Calculated properties

Compound; System; Method; Remark; Result
gaseous Sn(O)Me2; name: dimethyloxotin; binary-encounter-Bethe (BEB) theory on G0W0 levels//ωB97X-D3(BJ); not checked against measurements; "total electron-impact ionization cross section Q_ion(10 eV) 0.218 Å²; total electron-impact ionization cross section Q_ion(12 eV) 0.921 Å²; total electron-impact ionization cross section Q_ion(15 eV) 2.17 Å²; total electron-impact ionization cross section Q_ion(20 eV) 5.09 Å²; total electron-impact ionization cross section Q_ion(30 eV) 8.98 Å²; total electron-impact ionization cross section Q_ion(50 eV) 12.0 Å²"
gaseous SnF(NH2); name: amidofluorotin; binary-encounter-Bethe (BEB) theory on Hartree-Fock orbitals with an ωB97M-V threshold; not checked against measurements; "total electron-impact ionization cross section Q_ion(10 eV) 0.0170 Å²; total electron-impact ionization cross section Q_ion(12 eV) 0.585 Å²; total electron-impact ionization cross section Q_ion(15 eV) 1.40 Å²"
gaseous InPhCl2; name: dichloro(phenyl)indium; binary-encounter-Bethe (BEB) theory on G0W0 levels//ωB97X-D3(BJ); not checked against measurements; "total electron-impact ionization cross section Q_ion(10 eV) 0.0673 Å²; total electron-impact ionization cross section Q_ion(12 eV) 0.983 Å²; total electron-impact ionization cross section Q_ion(15 eV) 4.05 Å²; total electron-impact ionization cross section Q_ion(20 eV) 9.51 Å²; total electron-impact ionization cross section Q_ion(30 eV) 17.0 Å²; total electron-impact ionization cross section Q_ion(50 eV) 23.2 Å²"
gaseous MoO2I; name: iododioxomolybdenum; binary-encounter-Bethe (BEB) theory on G0W0 levels//ωB97X-D3(BJ); not checked against measurements; "total electron-impact ionization cross section Q_ion(10 eV) 0.0315 Å²; total electron-impact ionization cross section Q_ion(12 eV) 0.603 Å²; total electron-impact ionization cross section Q_ion(15 eV) 2.34 Å²; total electron-impact ionization cross section Q_ion(20 eV) 5.33 Å²; total electron-impact ionization cross section Q_ion(30 eV) 9.09 Å²; total electron-impact ionization cross section Q_ion(50 eV) 11.9 Å²"
gaseous Co(CO)2(NO)(N2); name: dicarbonyl(dinitrogen)(nitrosyl)cobalt; binary-encounter-Bethe (BEB) theory on G0W0 levels//ωB97X-D3(BJ); "not checked against measurements; spin-contaminated"; "total electron-impact ionization cross section Q_ion(10 eV) 0.379 Å²; total electron-impact ionization cross section Q_ion(12 eV) 0.968 Å²; total electron-impact ionization cross section Q_ion(15 eV) 1.76 Å²; total electron-impact ionization cross section Q_ion(20 eV) 4.12 Å²; total electron-impact ionization cross section Q_ion(30 eV) 8.87 Å²; total electron-impact ionization cross section Q_ion(50 eV) 13.6 Å²"
gaseous VCl3(SH); name: trichloro(sulfanyl)vanadium; binary-encounter-Bethe (BEB) theory on Hartree-Fock orbitals with an ωB97M-V threshold; "not checked against measurements; its ionization threshold is unsure"; "total electron-impact ionization cross section Q_ion(10 eV) 0.0149 Å²; total electron-impact ionization cross section Q_ion(12 eV) 0.173 Å²"
gaseous Co(CF3)(CO)3; name: tricarbonyl(trifluoromethyl)cobalt; binary-encounter-Bethe (BEB) theory on G0W0 levels//ωB97X-D3(BJ); "not checked against measurements; a ground state's spin is unsure"; "total electron-impact ionization cross section Q_ion(10 eV) 0.176 Å²; total electron-impact ionization cross section Q_ion(12 eV) 0.600 Å²; total electron-impact ionization cross section Q_ion(15 eV) 1.30 Å²; total electron-impact ionization cross section Q_ion(20 eV) 3.69 Å²; total electron-impact ionization cross section Q_ion(30 eV) 9.01 Å²; total electron-impact ionization cross section Q_ion(50 eV) 14.6 Å²"
gaseous MoOF; name: fluorooxomolybdenum; binary-encounter-Bethe (BEB) theory on G0W0 levels//ωB97X-D3(BJ); not checked against measurements; "total electron-impact ionization cross section Q_ion(10 eV) 0.133 Å²; total electron-impact ionization cross section Q_ion(12 eV) 0.469 Å²; total electron-impact ionization cross section Q_ion(15 eV) 1.18 Å²; total electron-impact ionization cross section Q_ion(20 eV) 2.80 Å²; total electron-impact ionization cross section Q_ion(30 eV) 4.98 Å²; total electron-impact ionization cross section Q_ion(50 eV) 6.90 Å²"
gaseous RuH2(CO)4; name: tetracarbonyldihydridoruthenium; binary-encounter-Bethe (BEB) theory on G0W0 levels//ωB97X-D3(BJ); not checked against measurements; "total electron-impact ionization cross section Q_ion(10 eV) 0.0244 Å²; total electron-impact ionization cross section Q_ion(12 eV) 0.745 Å²; total electron-impact ionization cross section Q_ion(15 eV) 2.13 Å²; total electron-impact ionization cross section Q_ion(20 eV) 5.34 Å²; total electron-impact ionization cross section Q_ion(30 eV) 11.1 Å²; total electron-impact ionization cross section Q_ion(50 eV) 16.2 Å²"
gaseous AsMe2(NHMe); name: dimethyl(methylamino)arsine; binary-encounter-Bethe (BEB) theory on G0W0 levels//ωB97X-D3(BJ); not checked against measurements; "total electron-impact ionization cross section Q_ion(10 eV) 0.384 Å²; total electron-impact ionization cross section Q_ion(12 eV) 1.16 Å²; total electron-impact ionization cross section Q_ion(15 eV) 2.86 Å²; total electron-impact ionization cross section Q_ion(20 eV) 6.66 Å²; total electron-impact ionization cross section Q_ion(30 eV) 11.9 Å²; total electron-impact ionization cross section Q_ion(50 eV) 15.9 Å²"
gaseous WCl2Br; name: bromodichlorotungsten; binary-encounter-Bethe (BEB) theory on G0W0 levels//ωB97X-D3(BJ); not checked against measurements; "total electron-impact ionization cross section Q_ion(10 eV) 0.280 Å²; total electron-impact ionization cross section Q_ion(12 eV) 0.845 Å²; total electron-impact ionization cross section Q_ion(15 eV) 3.28 Å²; total electron-impact ionization cross section Q_ion(20 eV) 7.50 Å²; total electron-impact ionization cross section Q_ion(30 eV) 12.5 Å²; total electron-impact ionization cross section Q_ion(50 eV) 16.0 Å²"
gaseous Fe(CO)2(NO)2; name: dicarbonyldinitrosyliron; binary-encounter-Bethe (BEB) theory on Hartree-Fock orbitals with an ωB97M-V threshold; "not checked against measurements; its ionization threshold is unsure; spin-contaminated"; "total electron-impact ionization cross section Q_ion(10 eV) 0.111 Å²; total electron-impact ionization cross section Q_ion(12 eV) 0.433 Å²; total electron-impact ionization cross section Q_ion(15 eV) 1.06 Å²; total electron-impact ionization cross section Q_ion(20 eV) 2.47 Å²; total electron-impact ionization cross section Q_ion(30 eV) 6.16 Å²; total electron-impact ionization cross section Q_ion(50 eV) 10.3 Å²"
gaseous WCl5(OMe2); name: pentachloro(dimethyl ether)tungsten; binary-encounter-Bethe (BEB) theory on G0W0 levels//ωB97X-D3(BJ); not checked against measurements; "total electron-impact ionization cross section Q_ion(10 eV) 0.142 Å²; total electron-impact ionization cross section Q_ion(12 eV) 1.00 Å²; total electron-impact ionization cross section Q_ion(15 eV) 4.73 Å²; total electron-impact ionization cross section Q_ion(20 eV) 12.0 Å²; total electron-impact ionization cross section Q_ion(30 eV) 21.7 Å²; total electron-impact ionization cross section Q_ion(50 eV) 29.3 Å²"
gaseous GaHI; name: hydridoiodogallium; binary-encounter-Bethe (BEB) theory on G0W0 levels//ωB97X-D3(BJ); not checked against measurements; "total electron-impact ionization cross section Q_ion(10 eV) 0.265 Å²; total electron-impact ionization cross section Q_ion(12 eV) 1.42 Å²; total electron-impact ionization cross section Q_ion(15 eV) 3.23 Å²; total electron-impact ionization cross section Q_ion(20 eV) 5.61 Å²; total electron-impact ionization cross section Q_ion(30 eV) 8.19 Å²; total electron-impact ionization cross section Q_ion(50 eV) 9.60 Å²"
gaseous SeH(hmds); name: (bis(trimethylsilyl)amido)hydridoselenium; binary-encounter-Bethe (BEB) theory on Hartree-Fock orbitals with an ωB97M-V threshold; not checked against measurements; "total electron-impact ionization cross section Q_ion(10 eV) 0.357 Å²; total electron-impact ionization cross section Q_ion(12 eV) 1.20 Å²; total electron-impact ionization cross section Q_ion(15 eV) 3.75 Å²; total electron-impact ionization cross section Q_ion(20 eV) 10.8 Å²; total electron-impact ionization cross section Q_ion(30 eV) 20.6 Å²; total electron-impact ionization cross section Q_ion(50 eV) 28.2 Å²"
gaseous SI2; name: sulfur diiodide; binary-encounter-Bethe (BEB) theory on G0W0 levels//ωB97X-D3(BJ); not checked against measurements; "total electron-impact ionization cross section Q_ion(10 eV) 0.304 Å²; total electron-impact ionization cross section Q_ion(12 eV) 1.78 Å²; total electron-impact ionization cross section Q_ion(15 eV) 4.59 Å²; total electron-impact ionization cross section Q_ion(20 eV) 8.37 Å²; total electron-impact ionization cross section Q_ion(30 eV) 12.7 Å²; total electron-impact ionization cross section Q_ion(50 eV) 15.0 Å²"
gaseous SiCl2(C2H4); name: dichloro(ethylene)silicon; binary-encounter-Bethe (BEB) theory on G0W0 levels//ωB97X-D3(BJ); not checked against measurements; "total electron-impact ionization cross section Q_ion(10 eV) 0.0456 Å²; total electron-impact ionization cross section Q_ion(12 eV) 0.447 Å²; total electron-impact ionization cross section Q_ion(15 eV) 2.15 Å²; total electron-impact ionization cross section Q_ion(20 eV) 5.81 Å²; total electron-impact ionization cross section Q_ion(30 eV) 10.9 Å²; total electron-impact ionization cross section Q_ion(50 eV) 14.7 Å²"
gaseous InH2(hmds); name: (bis(trimethylsilyl)amido)dihydridoindium; binary-encounter-Bethe (BEB) theory on G0W0 levels//ωB97X-D3(BJ); not checked against measurements; "total electron-impact ionization cross section Q_ion(10 eV) 0.236 Å²; total electron-impact ionization cross section Q_ion(12 eV) 1.41 Å²; total electron-impact ionization cross section Q_ion(15 eV) 5.04 Å²; total electron-impact ionization cross section Q_ion(20 eV) 13.1 Å²; total electron-impact ionization cross section Q_ion(30 eV) 24.0 Å²; total electron-impact ionization cross section Q_ion(50 eV) 32.3 Å²"
gaseous V(SH)4; name: tetrakis(sulfanyl)vanadium; binary-encounter-Bethe (BEB) theory on Hartree-Fock orbitals with an ωB97M-V threshold; "not checked against measurements; its ionization threshold is unsure"; "total electron-impact ionization cross section Q_ion(10 eV) 0.0497 Å²; total electron-impact ionization cross section Q_ion(12 eV) 0.785 Å²"
gaseous Sb(CF3); name: (trifluoromethyl)antimony; binary-encounter-Bethe (BEB) theory on G0W0 levels//ωB97X-D3(BJ); not checked against measurements; "total electron-impact ionization cross section Q_ion(10 eV) 0.163 Å²; total electron-impact ionization cross section Q_ion(12 eV) 0.724 Å²; total electron-impact ionization cross section Q_ion(15 eV) 1.59 Å²; total electron-impact ionization cross section Q_ion(20 eV) 3.21 Å²; total electron-impact ionization cross section Q_ion(30 eV) 5.98 Å²; total electron-impact ionization cross section Q_ion(50 eV) 8.41 Å²"
gaseous TiHF2; name: difluorohydridotitanium; binary-encounter-Bethe (BEB) theory on G0W0 levels//ωB97X-D3(BJ); not checked against measurements; "total electron-impact ionization cross section Q_ion(10 eV) 0.0199 Å²; total electron-impact ionization cross section Q_ion(12 eV) 0.157 Å²; total electron-impact ionization cross section Q_ion(15 eV) 0.561 Å²; total electron-impact ionization cross section Q_ion(20 eV) 1.80 Å²; total electron-impact ionization cross section Q_ion(30 eV) 3.67 Å²; total electron-impact ionization cross section Q_ion(50 eV) 5.41 Å²"
gaseous InH2(iPr); name: dihydrido(isopropyl)indium; binary-encounter-Bethe (BEB) theory on G0W0 levels//ωB97X-D3(BJ); not checked against measurements; "total electron-impact ionization cross section Q_ion(10 eV) 0.170 Å²; total electron-impact ionization cross section Q_ion(12 eV) 0.789 Å²; total electron-impact ionization cross section Q_ion(15 eV) 2.43 Å²; total electron-impact ionization cross section Q_ion(20 eV) 5.73 Å²; total electron-impact ionization cross section Q_ion(30 eV) 10.3 Å²; total electron-impact ionization cross section Q_ion(50 eV) 13.9 Å²"
gaseous Sc(NH2)(OEt)2; name: amidodiethoxoscandium; binary-encounter-Bethe (BEB) theory on Hartree-Fock orbitals with an ωB97M-V threshold; not checked against measurements; "total electron-impact ionization cross section Q_ion(10 eV) 0.175 Å²; total electron-impact ionization cross section Q_ion(12 eV) 0.668 Å²; total electron-impact ionization cross section Q_ion(15 eV) 2.28 Å²; total electron-impact ionization cross section Q_ion(20 eV) 6.33 Å²; total electron-impact ionization cross section Q_ion(30 eV) 12.5 Å²; total electron-impact ionization cross section Q_ion(50 eV) 18.0 Å²"
gaseous AsMe2(NHtBu); name: (tert-butylamino)dimethylarsine; binary-encounter-Bethe (BEB) theory on Hartree-Fock orbitals with an ωB97M-V threshold; not checked against measurements; "total electron-impact ionization cross section Q_ion(10 eV) 0.486 Å²; total electron-impact ionization cross section Q_ion(12 eV) 1.27 Å²; total electron-impact ionization cross section Q_ion(15 eV) 3.14 Å²; total electron-impact ionization cross section Q_ion(20 eV) 8.14 Å²; total electron-impact ionization cross section Q_ion(30 eV) 15.5 Å²; total electron-impact ionization cross section Q_ion(50 eV) 21.5 Å²"